Simulation summary

formula  method  remark  transition-state energy relative to the adsorbed reactant [eV]
formation of Ta(NH$_{2}$)(HI)I* from Ta(NH$_{3}$)I$_{2}$* on the N-terminated (10-11) facet of ε-phase TaN  rev-vdW-DF2  this method missed its lab check; the barrier may be far too high, as the path may not begin at the reactant's lowest pose; only an estimate, as no saddle converged  1.99
scission of surface-bound CHCCH into surface-bound CHC and CH on Cu(111)  rev-vdW-DF2  this method missed its lab check  1.78